Computed values

Q: What does DD-r2SCAN + one-dimensional multiphonon theory with HSE06 coupling give for Al_Ge–S_Ge in Ge (germanium) (net spin 0 μB at charge +1 and 1 μB at charge 0) (remark: depends on the cell's size; other routes probably dominate; such values missed their lab check badly, and real capture can be far faster)?
A: The hole capture cross-section σ_p at 300 K via direct multiphonon emission, defect charge q = 0 before capture is 1.6e-24 cm².